DFT-HSE06 run on InGa3P3Sb (P3m1, #156), +1.6% biaxial strain in the (11-20) plane, other dimensions held finished: calculated smallest direct gap = 0.252 eV, energy relative to the unstrained structure = 6.676 meV atom⁻¹, avg. in-plane stress (+ = tension) = 2.781 GPa
DFT-HSE06 run on Y2CoGa3 (Cm), on the lattice of Y2CoSn3 finished: density of states N(E) averaged over approximately EF ± 0.2 eV = 0.600 states/eV per atom
MS-B86bl run on HfB (Cmcm, #63) finished: density of states N(E) averaged over approximately EF ± 0.2 eV = 0.509 states/eV per atom, mean magnitude of the group velocity on the Fermi surface = 4.410 10⁵ m/s
DFT-PBEsol run on LiAgAl2S4 (I-42m, #121) finished: effective mass of electrons = 0.28 mₑ
DFT-PBEsol run on Ni2Ge (P63/mmc), -0.5% biaxial strain in the (11-20) plane finished: average volume per atom = 11.4 A^3/atom
DFT-r2SCAN run on ZrWAg (P4/nmm, #129) finished: density of states N(E) averaged over approximately EF ± 0.2 eV = 0.559 states/eV per atom, direction-averaged Drude plasma frequency = 4.264 eV, free-carrier plasma energy in the ab plane = 4.525 eV, unscreened plasma frequency along c = 3.688 eV, directionally averaged resistivity–mean free path product = 14.17 10⁻¹⁶ Ω m², in-plane ρλ product = 13.25 10⁻¹⁶ Ω m²
HSE12s run on Sc3CoAl3Si2 (P-62m, #189) finished: density of states N(E) averaged over approximately EF ± 0.2 eV = 0.224 states/eV per atom
DFT-r2SCAN run on Cs2InCl5 (I4mm, #107) (remark: without LO-TO splitting) finished: ω_max(Γ) = 318 cm-1